Calculated properties

| Formula | Symmetry | Case | Theory | Remark | Defect formation energy [eV] |
|---|---|---|---|---|---|
| GeBi3SbTe7 | P3m1 | neutral Sb self-interstitial (Sb_i), 36-atom cell, from the pure elements | DFT (LDA) | doubtful: it includes the strain energy of another functional's geometry | 1.30 |
| Ga4Se3S | P3m1 | neutral Se vacancy (site 3 of 3), 32-atom cell, from the pure elements | PBE+D3(BJ) | - | 2.80 |
| enargite-type copper thiophosphate | - | neutral vacancy on the Cu sublattice (VCu) (site 1 of 2), 32-atom cell, from the pure elements | TPSS | doubtful: it includes the strain energy of another functional's geometry | 0.20 |
| 4H-germanium | - | neutral Cu interstitial defect (Cu_i), 32-atom cell, from the pure elements | SevenNet-l3i5 (machine-learned potential) | - | 1.18 |